According to r²SCAN, monoclinic CaPd₃Ge₂ (space group #12) has a ρ × λ (worst axis) of 41.5 ×10⁻¹⁶ Ω m².
According to r²SCAN, tetragonal LaIrAl₅ (space group #123) has a ρ × λ (worst axis) of 45.9 ×10⁻¹⁶ Ω m².
At the r²SCAN level, orthorhombic Sr₆Au₅P (space group #71) shows a ρ × λ (worst axis) of 38.3 ×10⁻¹⁶ Ω m².
According to r²SCAN, Ni4Pt5Ag (space group P4/mmm) has a ρ × λ (worst axis) of 17.0 ×10⁻¹⁶ Ω m² and a degree of spin polarization of the current of 46 %.
According to r²SCAN, tetragonal La₂Pd₃CuSb₄ (space group #115) has a ρ × λ (worst axis) of 30.6 ×10⁻¹⁶ Ω m².
At the r²SCAN level, orthorhombic YRhCu₄ (space group #65) shows a ρ × λ (worst axis) of 27.8 ×10⁻¹⁶ Ω m².
At the r²SCAN level, orthorhombic MnPd₁₄Zn (space group #38) shows a ρ × λ (worst axis) of 16.7 ×10⁻¹⁶ Ω m² and a degree of spin polarization of the current of 19 %.
According to r²SCAN, Cr2MnFe (space group Pmmm) has a ρ × λ (worst axis) of 37.4 ×10⁻¹⁶ Ω m² and a degree of spin polarization of the current of 74 %.
At the r²SCAN level, orthorhombic Y₂Pt₃Ga₅ (space group #36) shows a ρ × λ (worst axis) of 60.3 ×10⁻¹⁶ Ω m².
At the r²SCAN level, orthorhombic Ca₂YMg₂ (space group #65) shows a ρ × λ (worst axis) of 19.9 ×10⁻¹⁶ Ω m² and a degree of spin polarization of the current of -12 %.
At the r²SCAN level, hexagonal LaRh₆P₄ (space group #187) shows a ρ × λ (worst axis) of 25.4 ×10⁻¹⁶ Ω m².
According to r²SCAN+rVV10, hexagonal Ba₄Ir₂CuZn (space group #187) has a ρ × λ (worst axis) of 38.8 ×10⁻¹⁶ Ω m².
According to r²SCAN, trigonal Ag₂Au₉Zn₄ (space group #164) has a ρ × λ (worst axis) of 12.9 ×10⁻¹⁶ Ω m².
According to r²SCAN, Pd3Bi2 (space group Ibam) has a ρ × λ (worst axis) of 22.0 ×10⁻¹⁶ Ω m².
According to r²SCAN, hexagonal Ti₃Rh₂IrGa₃ (space group #189) has a ρ × λ (worst axis) of 50.3 ×10⁻¹⁶ Ω m² and a degree of spin polarization of the current of 7 %.
At the r²SCAN level, rhombohedral SrCaMg₂Au₄ (space group #166) shows a ρ × λ (worst axis) of 25.7 ×10⁻¹⁶ Ω m².